Computed values

Within r²SCAN molecular dynamics, one impact of a neutral 25 eV N atom on bare Si(100), with buckled dimers (p(2×2)) (incident along the normal, on a line that passes 1.79 Å from Si at the top and 0.84 Å from Si 1.4 Å below the top, slab at 0 K) (remark: not checked against measurements; not converged with the k-mesh; one trajectory, not a mean) is found to have a relaxed depth of the N that stays (below the host's highest atom, negative above it) of 2.7 Å, a number of the slab's bonds left broken (between the atoms that remain, after relaxing) of 14 and a number of new bonds in the slab (between the atoms that remain, after relaxing) of 15.